Computed values

a-Ga-Zn-O (cation ratio Ga:Zn = 1:1), O atom (neighbours Ga at 1.75 Å (which has 3 O), Zn at 1.89 Å (4 O), Zn at 1.91 Å (4 O); 3.47 Å from the defect) at an O vacancy (charge +2; the missing O was bonded to 2 Ga and 1 Zn; nearest metals Zn at 2.0 Å, Ga at 2.2 Å, Ga at 2.9 Å, Zn at 3.3 Å and Ga at 3.5 Å) / r2SCAN with a full core hole (remark: such values missed their lab check; a learned potential made the glass) / shift of the onset of the O K-edge absorption (relative to the same atom without the defect): -0.93 eV / shift of the centroid of the O K-edge absorption (relative to the same atom without the defect): 0.05 eV
amorphous In-Ga-Zn oxide (In:Ga:Zn = 2:3:1), O atom (of a hydroxyl; neighbours Ga at 1.91 Å (which has 4 O), In at 2.25 Å (5 O), Zn at 2.45 Å (5 O); H at 0.982 Å; 0.98 Å from the defect) at interstitial H (charge +1; as a hydroxyl; nearest metals Ga at 2.5 Å, In at 2.7 Å, In at 2.9 Å, Zn at 3.1 Å and Ga at 3.1 Å) / r2SCAN with a full core hole (remark: such values missed their lab check; a learned potential made the glass) / shift of the onset of the O K-edge absorption (relative to the same atom without the defect): 2.04 eV / shift of the centroid of the O K-edge absorption (relative to the same atom without the defect): 0.99 eV
a-In–Ga–Zn–O with cation ratio In:Ga:Zn = 1:1:4, O atom (neighbours Zn at 1.96 Å (which has 4 O), Zn at 2.04 Å (4 O), Zn at 2.05 Å (4 O), In at 2.14 Å (5 O); 2.43 Å from the defect) at an O vacancy (charge +2; the missing O was bonded to 1 In and 3 Zn; nearest metals Zn at 1.8 Å, Zn at 2.0 Å, Zn at 2.2 Å, In at 2.4 Å and Ga at 3.5 Å) / LAK with a full core hole on r2SCAN geometries (remark: such values missed their lab check; a learned potential made the glass) / shift of the onset of the O K-edge absorption (relative to the same atom without the defect): -0.30 eV / shift of the centroid of the O K-edge absorption (relative to the same atom without the defect): -0.01 eV
a-In-Ga-O (cation ratio In:Ga = 1:5), O atom (neighbours Ga at 1.89 Å (which has 4 O), Ga at 1.92 Å (4 O), In at 2.25 Å (5 O), In at 2.53 Å (5 O); 2.51 Å from the defect) at an O vacancy (charge +2; the missing O was bonded to 1 In and 3 Ga; nearest metals In at 2.0 Å, Ga at 2.2 Å, Ga at 2.4 Å, Ga at 2.8 Å and Ga at 3.3 Å) / r2SCAN with half a core hole (remark: such values missed their lab check; a learned potential made the glass; includes a lasting rearrangement of the glass) / shift of the onset of the O K-edge absorption (relative to the same atom without the defect): 0.20 eV / shift of the centroid of the O K-edge absorption (relative to the same atom without the defect): -0.28 eV
low-density non-crystalline InGaZnO4 (mass density 4.75 g/cm³), O atom (neighbours In at 2.06 Å (which has 4 O), In at 2.16 Å (5 O), Zn at 2.16 Å (4 O), In at 2.34 Å (6 O); 2.42 Å from the defect) at an O vacancy (charge +2; the missing O was bonded to 2 In and 2 Zn; nearest metals Zn at 1.9 Å, Zn at 2.3 Å, In at 2.3 Å, In at 3.0 Å and Zn at 3.3 Å) / r2SCAN with half a core hole (remark: such values missed their lab check; a learned potential made the glass; the structure isn't a minimum in HSE06; includes a lasting rearrangement of the glass) / shift of the onset of the O K-edge absorption (relative to the same atom without the defect): -0.43 eV / shift of the centroid of the O K-edge absorption (relative to the same atom without the defect): -0.45 eV
amorphous In-Zn oxide (In:Zn = 1:3), O atom (of a hydroxyl; neighbours Zn at 2.06 Å (which has 4 O), Zn at 2.07 Å (4 O), In at 2.18 Å (6 O); H at 0.979 Å; 0.98 Å from the defect) at interstitial H (charge +1; as a hydroxyl; nearest metals Zn at 2.3 Å, Zn at 2.5 Å, Zn at 2.5 Å, Zn at 2.5 Å and In at 2.6 Å) / r2SCAN with a full core hole (remark: such values missed their lab check; a learned potential made the glass) / shift of the onset of the O K-edge absorption (relative to the same atom without the defect): 2.24 eV / shift of the centroid of the O K-edge absorption (relative to the same atom without the defect): 0.75 eV
amorphous In-Ga-Zn oxide (In:Ga:Zn = 3:1:2), O atom (neighbours Ga at 1.86 Å (which has 4 O), Ga at 1.89 Å (4 O), Ga at 1.98 Å (3 O); 3.29 Å from the defect) at an O vacancy (charge 0; the missing O was bonded to 2 In, 1 Ga and 1 Zn; nearest metals In at 1.7 Å, Ga at 1.8 Å, In at 2.7 Å, Zn at 2.7 Å and Ga at 3.6 Å) / LAK with a full core hole on r2SCAN geometries (remark: such values missed their lab check; a learned potential made the glass) / shift of the onset of the O K-edge absorption (relative to the same atom without the defect): -0.65 eV / shift of the centroid of the O K-edge absorption (relative to the same atom without the defect): -0.16 eV
amorphous In-Zn oxide (In:Zn = 1:5), O atom (neighbours Zn at 1.90 Å (which has 4 O), Zn at 1.92 Å (4 O), Zn at 2.00 Å (3 O), Zn at 2.00 Å (4 O); 2.61 Å from the defect) at an O vacancy (charge 0; the missing O was bonded to 4 Zn; nearest metals Zn at 1.6 Å, Zn at 1.7 Å, Zn at 1.8 Å, Zn at 2.5 Å and In at 3.0 Å) / r2SCAN with a full core hole (remark: such values missed their lab check; a learned potential made the glass; it may ionize in a larger cell) / shift of the onset of the O K-edge absorption (relative to the same atom without the defect): 0.01 eV / shift of the centroid of the O K-edge absorption (relative to the same atom without the defect): -0.17 eV